When the (010) surface of InBiS2 [C2/m] (5.6 Å film) is calculated with LDA, the VBM depth below vacuum is 5.32 eV.

We ran optB88-vdW on ZnPd<sub>4</sub>Ti<sub>4</sub> [I4/mmm, No. 139] and found that its density of states N(E) averaged over approximately E<sub>F</sub> ± 0.4 eV is 0.994 states/eV per atom.

When Ca2PdH4 [I4/mmm] is calculated with LC-ωPBE, the computed largest gap near E<sub>F</sub> is 3.892 eV and the computed occupied-unoccupied gap is 3.892 eV.

We ran HSE06 on the (010) face of Ba<sub>2</sub>GeO<sub>2</sub>Te<sub>2</sub> [P2<sub>1</sub>/m, No. 11] (12.8 Å film) and found that its electron affinity χ is 3.34 eV.

We ran r2SCAN on the (010) surface of CoTiRhSe4 [Cm] (3.5 Å film) and found that its electron affinity χ is 5.08 eV.

We ran PBEsol on the (100) face of Ti<sub>3</sub>ZrGe<sub>2</sub> [I4mm, No. 107] (5.6 Å film) and found that its specific surface energy is 2.22 J m-2.

We ran PET-OMat-S (machine-learned potential) on the (001) face of Ba<sub>3</sub>SiO [Pnma, No. 62] (11.1 Å film) and found that its specific surface energy is 0.31 J m-2.

We ran PET-MAD-S 1.6 (machine-learned potential) on Ti3Ir3SiGe2 [P-62m] and found that its elastic stiffness constant C<sub>44</sub> is 74.08 GPa, its highest Γ-point phonon frequency of the simulation cell is 399.7 1/cm, its isotropic Poisson ratio (VRH) is 0.298, its isotropic aggregate V<sub>P</sub> is 5.101 km s⁻¹, its v<sub>t</sub> (polycrystal) is 2.735 km s⁻¹ and its Debye temperature Θ<sub>D</sub> from the average sound velocity is 370.1 K.